a mean-field microkinetic model on rev-vdW-DF2 (worse than guessing on published processes) gives the TiCl4/purge/SiH3CH3/purge sequence for thermal ALD of TiSi2 on Si-terminated C49-TiSi2(021) (cell with a < c < b) (doses: 10 Pa for 2 s then 100 Pa for 10 s, with 5 s purges) (remark: this model missed its lab check; saturation is unsure, as dense layers rebuild the surface; no growth of TiSi2, with solid C favoured; that may be false, as this functional puts deposition too far uphill) a net growth per cycle (GPC) of Si at 300 °C of 0.00 atoms/nm², a net growth per cycle (GPC) of Ti at 300 °C of 0.00 atoms/nm², a net growth per cycle (GPC) of Si at 400 °C of 0.00 atoms/nm² and a net growth per cycle (GPC) of Ti at 400 °C of 0.00 atoms/nm².